Computed values

Q: What does r2SCAN give for RhSi [P2<sub>1</sub>/c]?
A: The ρ is 7.96 g/cc, the energy above the lowest-energy combination of other phases is 49 meV atom⁻¹, the cohesive energy is 5.84 eV/atom and the density of states at the Fermi energy is 0.10 per eV per atom.
When RhSi (B20, P213) is measured, the density is 8.5 g/cm³ (X-ray density).

Q: What does r2SCAN give for TiTa<sub>2</sub>AlB<sub>4</sub> [P6<sub>3</sub>/mmc]?
A: The ρ is 9.12 g/cc, the energy above the lowest-energy combination of other phases is 52 meV atom⁻¹, the cohesive energy is 6.94 eV/atom and the density of states at the Fermi energy is 0.23 per eV per atom.

Task: estimate the r2SCAN result for ordered In<sub>0.75</sub>Ga<sub>0.25</sub>N [I-42m].
Answer: ρ 6.76 g/cc, energy above the lowest-energy combination of other phases 33 meV atom⁻¹ and cohesive energy 3.85 eV/atom

Task: estimate the r²SCAN+rVV10 result for PbHg32Be7Se40 [P-4] (no spin).
Answer: ρ 7.72 g/cc and cohesive energy 2.36 eV/atom

Q: What does r²SCAN+U give for Mn<sub>2</sub>CrSbO<sub>6</sub> [P-1]?
A: The ρ is 5.54 g/cc and the energy above the lowest-energy combination of other phases is 18 meV atom⁻¹.

Q: What does r2SCAN give for Pt (spin polarization neglected)?
A: The ρ is 21.19 g/cc, the cohesive energy is 5.68 eV/atom and the density of states at the Fermi energy is 1.916 per eV per atom.
In experiments on Pt (Fm-3m), the cohesive energy is 5.84 eV per atom (0 K). In experiments on Pt (cubic, Fm-3m), the density is 21.5 g/cm³ (298 K).

Q: What does r2SCAN give for FeAl [P4/mmm]?
A: The ρ is 5.38 g/cc, the energy above the lowest-energy combination of other phases is -11 meV atom⁻¹, the cohesive energy is 4.38 eV/atom and the density of states at the Fermi energy is 0.23 per eV per atom.
Experiment gives FeAl (Pm-3m) a density of 5.56 g/cm³.

Task: estimate the PBEsol result for Ti<sub>6</sub>GaC<sub>5</sub>Sb [P3m1].
Answer: ρ 5.72 g/cc, energy above the lowest-energy combination of other phases 27 meV atom⁻¹ and density of states at the Fermi energy 0.24 per eV per atom

Q: What does r2SCAN give for Sc<sub>6</sub>AgPb [P-6m2]?
A: The ρ is 5.34 g/cc, the energy above the lowest-energy combination of other phases is 55 meV atom⁻¹, the cohesive energy is 3.95 eV/atom and the density of states at the Fermi energy is 0.72 per eV per atom.

Task: estimate the r²SCAN+rVV10 result for Nd<sub>6</sub>Zn<sub>5</sub> [Immm].
Answer: ρ 6.96 g/cc, energy above the lowest-energy combination of other phases 48 meV atom⁻¹ and density of states at the Fermi energy 0.99 per eV per atom

Q: What does r²SCAN+rVV10 give for NaSbO2(OH)2 [P-1]?
A: The ρ is 4.00 g/cc and the cohesive energy is 4.02 eV/atom.

Task: estimate the r²SCAN+rVV10 result for ordered In<sub>0.25</sub>Ga<sub>0.75</sub>BO<sub>3</sub> [R32].
Answer: ρ 4.98 g/cc, energy above the lowest-energy combination of other phases 38 meV atom⁻¹ and cohesive energy 5.91 eV/atom

Q: What does r²SCAN+U+rVV10 give for CoAl2O4 [P4122]?
A: The ρ is 4.48 g/cc and the energy above the lowest-energy combination of other phases is 50 meV atom⁻¹.
In experiments on CoAl2O4 (Fd-3m), the density is 4370 kg/m³ (291 K).

Task: estimate the r2SCAN result for epsilon-FeSi [P213].
Answer: ρ 6.35 g/cc, cohesive energy 4.94 eV/atom and density of states at the Fermi energy 0.328 per eV per atom
When FeSi (P213) is measured, the density is 6.1 g/cm³ (300 K).

Task: estimate the r2SCAN result for CoOs<sub>2</sub>Au<sub>2</sub>Al<sub>4</sub> [Cmcm].
Answer: ρ 12.45 g/cc, energy above the lowest-energy combination of other phases 12 meV atom⁻¹, cohesive energy 5.10 eV/atom and density of states at the Fermi energy 0.26 per eV per atom

Task: estimate the PBEsol result for ZrTiSi [I4/mmm].
Answer: ρ 5.42 g/cc, energy above the lowest-energy combination of other phases 25 meV atom⁻¹ and density of states at the Fermi energy 0.88 per eV per atom

Task: estimate the r²SCAN+rVV10 result for Ba<sub>2</sub>Sn<sub>2</sub>Bi [Cmmm].
Answer: ρ 6.62 g/cc, energy above the lowest-energy combination of other phases 36 meV atom⁻¹, cohesive energy 3.63 eV/atom and density of states at the Fermi energy 0.32 per eV per atom

Q: What does r2SCAN give for orthorhombic antiperovskite Ca<sub>3</sub>PN?
A: The ρ is 2.63 g/cc, the energy above the lowest-energy combination of other phases is -104 meV atom⁻¹ and the cohesive energy is 4.13 eV/atom.

Task: estimate the r²SCAN+rVV10 result for CaBiO<sub>2</sub>Cl [P2<sub>1</sub>/m].
Answer: ρ 5.71 g/cc, energy above the lowest-energy combination of other phases 13 meV atom⁻¹ and cohesive energy 4.63 eV/atom

Task: estimate the r2SCAN result for Lu<sub>2</sub>Hf<sub>3</sub> [P2/m].
Answer: ρ 11.86 g/cc, energy above the lowest-energy combination of other phases 42 meV atom⁻¹, cohesive energy 5.51 eV/atom and density of states at the Fermi energy 0.78 per eV per atom

Q: What does r2SCAN give for Zn2Ti4N3 [P-3m1]?
A: The ρ is 5.77 g/cc, the energy above the lowest-energy combination of other phases is 33 meV atom⁻¹, the cohesive energy is 5.37 eV/atom and the density of states at the Fermi energy is 0.43 per eV per atom.

Task: estimate the r²SCAN+rVV10 result for CsY5Ni4Bi4Te2 [P-3m1].
Answer: ρ 7.50 g/cc, energy above the lowest-energy combination of other phases 28 meV atom⁻¹, cohesive energy 4.55 eV/atom and density of states at the Fermi energy 0.03 per eV per atom

Task: estimate the r2SCAN result for Sm<sub>2</sub>Os<sub>3</sub>Zn [P6<sub>3</sub>/mmc].
Answer: ρ 14.08 g/cc, energy above the lowest-energy combination of other phases 52 meV atom⁻¹ and density of states at the Fermi energy 0.73 per eV per atom

Task: estimate the r2SCAN result for PdHg<sub>3</sub> [Cmcm].
Answer: ρ 13.31 g/cc, energy above the lowest-energy combination of other phases 119 meV atom⁻¹, cohesive energy 1.40 eV/atom and density of states at the Fermi energy 0.35 per eV per atom